DFT results

r2SCAN run on triclinic ordered Sr1.5Ca0.5PbSnO6 [P1, #1] finished: effective mass of electrons = 0.49 m_e
MACE-MPA-0 (machine-learned potential) run on rhombohedral Cd2ScBiO6 [R3, #146] finished: heat of formation = -1.76 eV/atom
PBEsol run on spinel ZnGa2O4, P = 3 GPa finished: theoretical bandgap energy = 2.57 eV
PBEsol run on trigonal YSc2S3 [P-3m1, #164] finished: frequency of the lowest Γ-point optical mode (negative values denote imaginary frequencies) = 135.9 cm^-1, ab-plane electron-phonon resistivity at room temperature = 26.04 micro-ohm cm, ρc (phonon-limited, 300 K) = 23.86 micro-ohm cm, λep = 0.658, 300 K electron mean free path = 3.925 nm
PET-OMAD-S (machine-learned potential) run on trigonal ordered Cd0.75Zn0.25S0.75Te0.25 [P3m1, #156] finished: cell volume per atom = 25.4 Å3/atom
PBEsol run on HfNbC [Fmmm] finished: longitudinal sound velocity vl (polycrystalline) = 5.801 km s⁻¹, polycrystalline transverse sound velocity = 3.292 km s⁻¹, elastic Debye temperature θD = 458.4 K
PET-MAD-S 1.6 (machine-learned potential) run on cubic ordered Hg0.75Cd0.25Te [P-43m, #215] finished: lattice thermal conductivity at room temperature, averaged over x, y and z = 1.021 W/(m K), orientation-averaged phonon thermal conductivity at room temperature for isotopically pure material = 1.023 W/(m K)
HISS run on Pt2InF8 [C2/m] finished: theoretical bandgap energy = 0.00 eV